Calculated properties

When Ag$_2$NiPbO$_4$ (space group P2/m, monoclinic) (at the lattice parameters of Na$_2$NiPbO$_4$) is calculated with BEEF-vdW, the density of states within about 0.2 eV of the Fermi level is 0.168 states/eV per atom, the spin polarisation near the Fermi level is 81.36 % and the largest spin moment on one atom is 1.439 μB.